Simulation summary

Q: What does DFT-PBEsol give for monoclinic Ti4MoN5 (100) (C2/m) (4.3 Å film)?
A: The surface energy is 3.1 J/m².

Q: What does DFT-r2SCAN give for trigonal ordered CdSe0.5Te0.5 (11-20) (P3m1) (4.5 Å film) (remark: doubtful: it includes the strain energy of another functional's geometry)?
A: The surface energy is 0.2 J/m².

Q: What does DFT-PBE give for cubic Ba2AgSb (110) (Fm-3m) (8.9 Å film)?
A: The surface energy is 0.4 J/m².

Q: What does MACE-MPA-0 (machine-learned potential) give for the (101) surface of PdNi2 (I4/mmm) (7.7 Å film)?
A: The surface energy is 2.0 J/m².

Q: What does EAM (force field) give for B19 TiPt (001) (9.6 Å film)?
A: The surface energy is 1.6 J/m².

Q: What does rVV10 give for tetragonal SnTiO4 (110) (I4_1md) (4.7 Å film) (remark: doubtful: it includes the strain energy of another functional's geometry)?
A: The surface energy is 1.1 J/m².

Q: What does r²SCAN+rVV10 give for monoclinic Sc2S3 (010) (C2/m) (5.5 Å film) (remark: doubtful: it includes the strain energy of another functional's geometry)?
A: The surface energy is 0.8 J/m².

Task: estimate the DFT-PBEsol result for the (010) surface of InGa2Sb3 (Cm) (13.5 Å film) (remark: doubtful: it includes the strain energy of another functional's geometry).
Answer: surface energy 0.6 J/m²